First-principles data

Compound & Symmetry & Theory & Volume dependence of the magnetic moment, ∂ln m/∂ln V & K [GPa] \\
\hline
Mn$_4$VTa$_3$ & No. 123 & DFT-r2SCAN & 3.36 & 161 \\